PBEsol predicts that a (100)-oriented surface of Cu2Sb-type manganese aluminum germanide in P4/nmm (thickness t = 3.8 Å) has a surface energy σ of 1.64 J m-2.
PET-OMAD-S (machine-learned potential) gives a neutral Ge interstitial in Ge7Si3 in Cm (30-atom cell, Si-rich) a formation energy of 3.03 eV.